Computed values

| Formula | Space group | Case | Theory | Remark | ⁶⁹Ga isotropic hyperfine coupling [MHz] | Anisotropic part (A∥ − a_iso)/2 of the ⁶⁹Ga hyperfine interaction [MHz] |
|---|---|---|---|---|---|---|
| wurtzite GaN | P63mc | As on N's site next to Mn on Ga's site, charge -1, spin 5/2, about C3v symmetry, nucleus: Ga with 4 N at 1.96 to 1.98 Å, 5.66 Å from the atom with the most spin | HSE06 | the isotropic part lacks core polarization | -1.99 | 0.20 |